First-principles data

Compound, Case, Theory, Remark, Result
α-quartz SiO2(10-10) with 7.6 vicinal silanols per nm², "etch step (*O)3Si(OH) + HF(g) + HF(g) → (*O)3SiF + HF(g) + H2O(g) (HF replacing OH, with a second HF as the proton's relay), 1.31 nm² cell", r2SCAN+rVV10, -, ΔZPE‡ (relative to the adsorbed state) 0.04 eV; ZPE correction to ETS (referenced to the separated reactants) 0.20 eV; zero-point vibrational energy (ZPVE) correction to the coadsorption energy of the two unreacted molecules 0.16 eV; ZPE contribution to the overall reaction energy (reactants and products both separated) 0.00 eV
"Si(001)-(2×1), bare except at the reaction site", "reaction BH* → B* + H* (decomposition of an adsorbed fragment; the group's H moves to a surface Si atom that is two bonds from its site) bridging the two atoms of one dimer (Si and Si), 2.36 nm² cell", r2SCAN+rVV10, -, zero-point energy correction to the activation energy -0.10 eV; zero-point vibrational energy (ZPVE) correction to the reaction energy -0.03 eV
"Si0.5Ge0.5(100)-(2×1), with one H on each dimer atom", "etch step (*Ge)(*GeH)(*Si)SiH + HF(g) + H2O(g) → (*Ge)(*GeH)(*Si)SiF + H2(g) + H2O(g) (HF replacing H, with H2O as the proton's relay), at a site where one Si atom starts bonded to H at 1.49, Si at 2.36, Ge at 2.40, Ge at 2.45 Å, 1.22 nm² cell", r2SCAN+rVV10, one random arrangement of the alloy, "zero-point energy correction to the activation barrier, relative to the adsorbed state -0.07 eV; ZPE(TS) − ZPE(separated reactants) 0.10 eV; zero-point contribution to E_coads of both molecules before reaction 0.17 eV; zero-point contribution to the reaction energy with reactants and products both at infinite separation -0.12 eV"
(10-10) face of AlN with no preadsorbed species, "etch step CHF3(g) → CF2 (near the surface, with no covalent bond to it) + F (on 1 Al) + H (on 1 N) (CHF3 breaking its C-F bond), 0.93 nm² cell", r2SCAN+rVV10, -, ΔZPE‡ (relative to the adsorbed state) -0.16 eV; ZPE correction to ETS (referenced to the separated reactants) -0.14 eV; ΔZPE_ads (before reaction) 0.02 eV; ΔZPE_rxn (separated reactants → product) -0.08 eV
β-Si3N4(0001) surface with 6.0 NH2/nm² and 6.0 NH/nm², "reaction N-H* + N-SiH2(NHtBu)* → (N)2SiH2* + tBuNH2 (later ligand exchange; following N-H* + SiH2(NHtBu)2 → N-SiH2(NHtBu)* + tBuNH2; the grafted Si is bonded to one NH of the surface), 1.50 nm² cell", r2SCAN+rVV10, -, zero-point energy correction to the activation energy 0.02 eV; change in zero-point energy on reaction to the separated products 0.02 eV
otherwise H-covered GaN(0001), "reaction GaCl3(g) + NH2* → NH(GaCl2)* + HCl(g) (exchange with a surface group; the two bonds swap partners) at a surface Ga atom, H on three top atoms in four, a neighbouring Ga bears H, 1.05 nm² cell", r2SCAN+rVV10, the surface rearranged as it relaxed, "ΔZPE‡ (transition state minus adsorbed state) -0.18 eV; zero-point correction to ETS, with the separated reactants as the zero of energy -0.14 eV; ΔE_ZPE of adsorption, prior to reaction 0.04 eV; ΔE_ZPE of the overall reaction, from separated reactants to separated products -0.16 eV"
otherwise bare GaAs(110), "reaction H* + H* → H2(g) (recombinative desorption) at two bonded surface atoms (Ga-H and As-H), 1.35 nm² cell", r2SCAN+rVV10, -, zero-point energy correction to the activation energy -0.08 eV; change in zero-point energy on reaction to the separated products -0.12 eV
otherwise H-covered Ge(001)-2×1, "reaction GeH4(g) → GeH3* + H* (dissociative adsorption; GeH3 goes to the Ge atom and H to the Sn atom) at the two atoms of one dimer (bare Ge and bare Sn), 2.56 nm² cell", r2SCAN+rVV10, -, "ΔZPE‡ (transition state minus adsorbed state) -0.14 eV; zero-point correction to ETS, with the separated reactants as the zero of energy -0.11 eV; ΔE_ZPE of adsorption, prior to reaction 0.03 eV"
"H-Ge(100) surface (2×1, 1 H on each dimer atom)", "etch step (*Ge)GeF3 + HF(g) → *GeH + GeF4(g) (HF breaking the last Ge-Ge back bond; once the site has reacted with 2 HF), 1.28 nm² cell", r2SCAN+rVV10, -, ΔZPE‡ (relative to the adsorbed state) -0.15 eV; ZPE correction to ETS (referenced to the separated reactants) -0.08 eV; ΔZPE_ads (before reaction) 0.08 eV
clean Cu(111), "reaction SiH4 → SiH3* + H* (dissociative adsorption), 0.88 nm² cell", r2SCAN+rVV10, -, "ΔZPE‡ (transition state minus adsorbed state) -0.04 eV; zero-point correction to ETS, with the separated reactants as the zero of energy -0.07 eV; ΔE_ZPE of adsorption, prior to reaction -0.03 eV; change in zero-point energy from the separated reactants to the product -0.03 eV"